First-principles data

Crystal  System  Theory  Remark  VBM depth below vacuum [eV]
MoSeTe  two-dimensional structure  DFT (LDA)  doubtful  4.39
ordered Ge0.5Sn0.5Se2  two-dimensional structure, in-plane strain: +0.8%, biaxial  DFT (PBE)  -  5.90
GdYBr6  two-dimensional structure  hybrid DFT (HSE06)  -  8.42
Ge2S3Se  sheet  rSCAN  doubtful  6.11
Mo2S2SeTe  two-dimensional structure  RPBE  doubtful  4.67
indium monotelluride  two-dimensional structure  DFT (PBE)  -  5.01
cobalt(II) chloride  two-dimensional structure  DFT (r2SCAN)  -  6.91
gold monobromide  two-dimensional structure, uniaxially strained in-plane by +1.5%, normal to a shortest lattice vector  TPSS  -  5.42
ordered TlCl0.5I0.5  two-dimensional structure  DFT (LDA)  doubtful  4.82
HfZrP2Br2  two-dimensional structure  DFT (PBEsol)  doubtful  6.63
SnBiSbTe4  two-dimensional structure, uniaxially strained in-plane by +3%, normal to a shortest lattice vector  LAK  doubtful  5.04
Sn3GeSSe7  two-dimensional structure, in-plane strain: -1%, biaxial  SCAN  doubtful  6.06
GeSb2SeTe3  two-dimensional structure, in-plane strain: +2%, biaxial  PBE+D2  doubtful  4.67
GeSSe  sheet  HSE03  doubtful: the step to a band edge, which was taken from another method's bands, may not hold here  6.23
ScAsSe2Te  two-dimensional structure  DFT (r2SCAN)  doubtful  6.65
WSeTe  two-dimensional structure  HSE06@PBE  -  4.95